formula	system	method	remark	result
Si(110) surface with H termination	reaction H* + H* → H2(g) (recombinative desorption) at two top atoms that surface each other across a trough (Si-H and Ge-H), 1.25 nm² cell	rev-vdW-DF2//r2SCAN+rVV10	r2SCAN+rVV10 missed its lab check on barriers	activation energy 2.00 eV; reverse activation energy from the adsorbed products 0.11 eV
trimethylsilylated α-cristobalite SiO₂(101) with 2.4 OSiMe3 and 2.4 OH per nm²	etch step (*O)Si(CH3)3 + HF(g) + NH3(g) → (*O)SiF(CH3)2 + CH4(g) + NH3(g) (HF replacing CH3, with NH3 as the proton's relay), 1.63 nm² cell	HSE06-D3(BJ)//r2SCAN+rVV10	r2SCAN+rVV10 missed its lab check on barriers; a higher saddle may lie on the way	Ea from the adsorbed state 2.25 eV; relative energy of the transition state, with the separated reactants as zero 0.83 eV; reverse activation energy from the adsorbed products 3.20 eV
otherwise clean Si(001)-(2×1) surface	reaction CH3* + H* → CH4(g) (recombinative desorption) at neighbouring atoms of two dimers in one row (Si-CH3 and Si-H), 2.36 nm² cell	r2SCAN+rVV10	this method missed its lab check on barriers	activation energy 2.88 eV; reverse activation energy from the adsorbed products 1.27 eV
a-Si₃N₄ surface bearing 4.3 NH₂ groups and 4.3 NH groups per nm²	reaction N-H* + Ge2H6 → N-GeH3* + GeH4, 1.16 nm² cell	ωB97M-V//r2SCAN+rVV10	r2SCAN+rVV10 missed its lab check on barriers; its edge-sharing tetrahedra may be unusually reactive; one patch of a glass that a learned potential made; the slab has a lower form	activation barrier relative to the adsorbed state 1.59 eV; transition-state level, with the zero of energy at the separated reactants 1.03 eV